First-principles data

When Ca on Hf's site next to interstitial H in monoclinic HfO2 (P21/c) is calculated with hybrid DFT (HSE06) (remark: shallow levels aren't counted), the q_min (most negative stable charge) is -3 e.